Formula & Functional & Shortest interfacial Al–Co bond, adsorbate Al to surface Co [Å] & Shortest adsorbate-surface Al-Al bond length [Å] \\
\hline
atomic Al adsorbed on Al/Co-terminated CoAl(110) & rev-vdW-DF2 & 2.30 & 2.74 \\